Calculated properties

Calculations on Mg₄Ag₂Au [R3̄m] with r2SCAN meta-GGA yield a DOS at the Fermi level of 0.25 per eV per atom. Calculations on Y₄Rh [I4₁/amd] with r2SCAN meta-GGA yield a DOS at the Fermi level of 0.92 per eV per atom. Calculations on ScTiGe₄ [Amm2] with r2SCAN meta-GGA yield a DOS at the Fermi level of 0.30 per eV per atom. Calculations on La₂Ag₃AuZn₄ [P4̄m2] with r2SCAN meta-GGA yield a DOS at the Fermi level of 0.78 per eV per atom. With r2SCAN meta-GGA, we obtain for Sc₂Au₆Zn [P4₂/mnm] a DOS at the Fermi level of 0.36 per eV per atom. Calculations on HfNb₃Al₂C₂ [P3m1] with r2SCAN meta-GGA yield a DOS at the Fermi level of 0.37 per eV per atom. With r2SCAN meta-GGA, we obtain for Y₂Co₂Ni₁₅ [R3̄m] a DOS at the Fermi level of 0.99 per eV per atom. Calculations on SmCuIn [P-62m] with r2SCAN meta-GGA yield a DOS at the Fermi level of 0.50 per eV per atom. Calculations on Rh₃SiB [P2₁/m] with r2SCAN meta-GGA yield a DOS at the Fermi level of 0.51 per eV per atom. Calculations on Zr₈Co₂Pd [C2/m] with r2SCAN meta-GGA yield a DOS at the Fermi level of 0.82 per eV per atom. With r2SCAN meta-GGA, we obtain for BaLa₅In₆ [P2/m] a DOS at the Fermi level of 0.70 per eV per atom. Calculations on CaGdO₂ [R3̄m] with r2SCAN meta-GGA yield a DOS at the Fermi level of 0.26 per eV per atom. Calculations on CaScAu₄Zn₂ [R3̄m] with r2SCAN meta-GGA yield a DOS at the Fermi level of 0.44 per eV per atom. Calculations on ZrSi2-type hafnium digermanide with r2SCAN meta-GGA yield a DOS at the Fermi level of 0.26 per eV per atom. With r2SCAN meta-GGA, we obtain for Sc₃PtC [Pm3̄m] a DOS at the Fermi level of 0.81 per eV per atom. Calculations on TiPdPtIn [F4̄3m] with r2SCAN meta-GGA yield a DOS at the Fermi level of 0.78 per eV per atom. With r2SCAN meta-GGA, we obtain for Ta2Ru5SiB2 [P4/mbm] a DOS at the Fermi level of 0.29 per eV per atom. With r2SCAN meta-GGA, we obtain for Ca₄CuAg [C2/c] a DOS at the Fermi level of 0.70 per eV per atom. With r2SCAN meta-GGA, we obtain for Ca₂Zn₁₅In₂ [R3̄m] a DOS at the Fermi level of 0.24 per eV per atom. With r2SCAN meta-GGA, we obtain for LaIrSn₂ [Immm] a DOS at the Fermi level of 0.38 per eV per atom. Calculations on CoAuSb₂ [P3̄m1] with r2SCAN meta-GGA yield a DOS at the Fermi level of 0.51 per eV per atom. Calculations on GdPt₂Si₂ [P4/nmm] with r2SCAN meta-GGA yield a DOS at the Fermi level of 0.44 per eV per atom. Calculations on LaRh₂Zn₉ [I4₁/amd] with r2SCAN meta-GGA yield a DOS at the Fermi level of 0.42 per eV per atom. Calculations on Ni₁₅PtZn₄ [P4/mmm] with r2SCAN meta-GGA yield a DOS at the Fermi level of 0.78 per eV per atom.